beta-SiC, oxygen substituting for carbon (OC), charge +2, no free-carrier scattering / PBEsol (partly with r²SCAN force constants) + T-matrix and Boltzmann transport (remark: the same calculation in r2SCAN missed its lab check on dopants that give free carriers; the defect's scattering is probably a little low; may not be converged in the phonon mesh) / κL at 300 K with 1 × 10¹⁷ defects/cm³ 482 W m-1 K-1 / 300 K lattice thermal conductivity at a defect density of 1E18 cm-3 476 W m-1 K-1 / lattice heat conductivity for 1 × 10¹⁹ defects per cubic centimeter at 300 K 430 W m-1 K-1 / κL at 300 K with 1 × 10²⁰ defects/cm³ 280 W m-1 K-1 / lattice part of the thermal conductivity at 300 K with 1 × 10²¹ defects per cm³ 134 W m-1 K-1
wurtzite AlN, nickel interstitial (Ni_i), charge +2, 2 unpaired electrons, no free-carrier scattering, 1e20 defects/cm³ / HSE06 (partly with r²SCAN force constants) + T-matrix and Boltzmann transport (remark: the same calculation in r2SCAN missed its lab check on dopants that give free carriers; the defect's scattering is probably a little low; leaves out scattering by the defect's spin or reorientation) / κ_lat perpendicular to c at 300 K 157 W m-1 K-1 / c-axis lattice thermal conductivity κL at 300 K 146 W m-1 K-1
C (space group Fd-3m), F on C's site, charge +1, no free-carrier scattering / PBEsol (partly with r²SCAN force constants) + T-matrix and Boltzmann transport (remark: the same calculation in r2SCAN missed its lab check on dopants that give free carriers; from a small supercell, whose images affect the defect strongly) / κL at 300 K with 1 × 10¹⁷ defects/cm³ 2300 W m-1 K-1 / 300 K lattice thermal conductivity at a defect density of 1E18 cm-3 2190 W m-1 K-1 / lattice heat conductivity for 1 × 10¹⁹ defects per cubic centimeter at 300 K 1640 W m-1 K-1 / κL at 300 K with 1 × 10²⁰ defects/cm³ 676 W m-1 K-1